DFT results

## substitutional N on an O site with added F near the amorphous HfO2/amorphous In2O3 interface, 5.5 Å into the amorphous In2O3 from interface 1
r²SCAN results
remark: one site in one model; one charge is only metastable; the glass itself may hold the carrier; includes a wider rearrangement of the stack; an unsure charge correction; the same calculation in HSE06 missed its lab check
transition level above valence band of amorphous In2O3 (+4/+3): 1.84 eV

## H/Ge(100)-(2×1) at 1 ML coverage (one H on each dimerized Ge), band of the antisymmetric C-H stretch of CH3 bonded to N (2 modes per cell) at the reacting site after the step Ge-H* + SiMe3(NMe2) → Ge-NMe2* + SiHMe3, 1.3 nm² cell
GGA-PBEsol results
remark: not checked against measurements; the product may have lower forms
infrared intensity (per cell, field normal to the surface): 8.4 km/mol

## amorphous gallium zinc oxide with an atomic Ga:Zn ratio of 2:1, O atom (bonded to 1 Ga and 2 Zn; 3.27 Å from the defect) at interstitial H (charge -1; as H on metal; nearest metals Ga at 1.5 Å, Ga at 3.3 Å, Zn at 3.3 Å, Ga at 3.3 Å and Ga at 3.4 Å)
HSE06 on r²SCAN geometries results
remark: such values missed their lab check; a learned potential made the glass; usually not the lowest form at this charge; includes a lasting rearrangement of the glass
quadrupole coupling C_Q of ¹⁷O: 4.95 MHz

## polar orthorhombic HfO2 (#29), pair made of N at the O position and a H interstitial defect, charge -1, spin 1/2, on the O site with 3 Hf at a mean 2.10 Å, about C1 symmetry, nucleus: N with 1 H at 1.02 Å and 3 Hf at 2.09 to 2.24 Å, part of the defect, 3.46 Å from the atom with the most spin
DD-PBE0 on HSE06 geometries results
remark: this charge is never the stable one; the electron may be partly the host's own
isotropic ¹⁴N hyperfine coupling a: -0.13 MHz
axial ¹⁴N hyperfine coupling b (A∥ = a + 2b): 0.13 MHz
quadrupole coupling eQVzz/h of ¹⁴N: 2.50 MHz
net spin on the atom (in its Voronoi cell): 0.001 electrons